First-principles data

single Rh adatom on free-standing pristine monolayer h-BN under 4% biaxial tensile strain by RPBE on r2SCAN+rVV10 geometries (remark: the same calculation in r2SCAN+rVV10 missed its lab check) → E$_{ads}$ at the most favorable site, referenced to the isolated atom, positive for binding 0.89 eV, energy at the top of the pass-through barrier, relative to the atom far from the sheet 4.22 eV
Ge(111) surface with each topmost Ge atom bonded to one Cl atom, etch step (*Ge)3GeCl + H2O(g) → (*Ge)2GeCl(OH) + *GeH (H2O breaking the Ge-Ge back bond), cell area 1.25 nm² by HSE06-D3(BJ)//r2SCAN+rVV10 (remark: its k-points omit Γ, so the gap may be too wide) → theoretical electronic band gap of the thin slab prior to the step, with surface states included 1.72 eV, vacuum-referenced highest occupied eigenvalue of the slab prior to the step -6.53 eV, energy of the lowest unoccupied state of the initial slab, referenced to vacuum -4.81 eV, theoretical thin-slab bandgap (transition state, surface states included) 1.65 eV, theoretical bandgap of the thin slab with surface states in the adsorbed-product configuration 1.78 eV
NiSi [No. 62], freestanding 1.11-nm-thick (001)-oriented thin film, 16-atomic-layer slab, both surfaces Si-terminated, unrelaxed spacing of 0.59 Å to the subsurface Ni layer, T = 300 K, transport along [100] by r²SCAN (remark: not checked against measurements) → width-normalised ballistic conductance for a chemical potential shift of -0.2 eV 6.59 G₀/nm, width-normalised ballistic conductance for a chemical potential shift of -0.1 eV 6.27 G₀/nm, width-normalised ballistic conductance for a chemical potential shift of +0.1 eV 6.47 G₀/nm, width-normalised ballistic conductance for a chemical potential shift of +0.2 eV 7.14 G₀/nm
TiN [No. 225], biaxial tension, ε$_{xx}$ = ε$_{yy}$, σ$_{zz}$ = 0, z ⊥ (111) by GGA-PBEsol (remark: past the first instability in r2SCAN) → average in-plane true stress at 10% biaxial strain 42.9 GPa, average in-plane true stress at 12% biaxial strain 48.0 GPa, average in-plane true stress at 14% biaxial strain 51.9 GPa, average in-plane true stress at 16% biaxial strain 54.5 GPa, average in-plane true stress at 17.3% biaxial strain 55.2 GPa, average in-plane true stress at 18% biaxial strain 55.0 GPa
aqueous conversion of [ZnCl(OH)(H2O)2] (distorted tetrahedral, singlet) to [ZnCl(OH)(H2O)] (trigonal planar, singlet), mass-balanced with liquid-phase water by PBE0-D3(BJ)/SMD//B3LYP-D4 with no outer waters (remark: not checked against measurements) → standard-state Gibbs free energy change (25 °C) 21.6 kJ mol⁻¹
Mo(NH$_{2}$)I$_{4}$ on Mo/N-terminated β-Mo$_{2}$N(001) by rev-vdW-DF2 (remark: this method missed its lab check; some starts fell apart, so it may be short-lived) → E$_{f}$ (vs. Mo(s), HI(g), NH$_{3}$(g), H$_{2}$(g)) -8.15 eV
β-Si3N4(0001) with 6.0 OH and 6.0 NH per nm², reaction O-[C4H12NSi]* + Hf(NMe2)4 → O-Hf(NMe2)3* + [C4H12NSi]NMe2 (Hf(NMe2)4 = tetrakis(dimethylamido)hafnium) at a full inhibitor layer of bis(dimethylamino)dimethylsilane (bound by SiMe2(NMe2)2 + H* → SiC4H12N* + C2H7N; 2.0 per nm²), 1.50 nm² cell, gas at 10 Pa by transition-state theory on rev-vdW-DF2//r2SCAN+rVV10 (remark: not checked against measurements; from a constrained structure, not a true saddle; the final products' energy is unknown; the slab has a lower form; with estimated vibrations) → log10(net TOF / s⁻¹) at 150 °C, without competing reactions -42.9, log10(net TOF / s⁻¹) at 250 °C, without competing reactions -35.3, log10(net TOF / s⁻¹) at 350 °C, without competing reactions -30.1
the gas-phase dissociative ionization e⁻ + Mo(PhEt)(CO) → Mo(PhEt) + CO⁺ + 2 e⁻, PhEt: ethylbenzene by B2GP-PLYP-D3(BJ)//ωB97X-D3(BJ) (remark: not checked against measurements) → thermochemical threshold at 0 K 16.22 eV
5-fold site of α-AlF$_{3}$(01$\bar{1}$2), reaction Al* + 3 F* + CH4(g) → Al vacancy + AlF2(CH3)(g) + HF(g) at a top Al atom (originally bonded to 5 F), 1.92 nm² supercell by rev-vdW-DF2//r2SCAN+rVV10 (remark: r2SCAN+rVV10 missed its lab check on which materials etch) → overall reaction energy per atom removed 6.43 eV
unsupported 4-cation-layer slab model of the rutile (P42/mnm) TiO$_{2}$ (110) surface, biaxially strained by +2%, no adsorbates by r2SCAN+rVV10 (remark: not checked against measurements) → cation layer 1–2 spacing (surface layer = 1, avg. of both sides) 3.237 Å, cation layer 2–3 spacing (surface layer = 1, avg. of both sides) 3.286 Å
gas-phase reaction Mn(thd)2 → Mn(thd) + thd, thd: 2,2,6,6-tetramethyl-3,5-heptanedionato by PBE0-D3(BJ) (remark: not checked against measurements) → bond dissociation energy at 298 K (as an enthalpy) 441.1 kJ mol⁻¹, entropy of reaction at 298 K and 1 bar 225 J/(mol K)
CH$_{3}$OH* → CH$_{3}$O* + H* on the Al-terminated Al$_{3}$Ti(110) surface by optB88-vdW//rev-vdW-DF2 (remark: the same calculation in rev-vdW-DF2 missed its lab check) → activation energy (E$_{a}$) relative to the adsorbed reactant state 0.53 eV, apparent activation energy relative to the gas-phase reactant -0.18 eV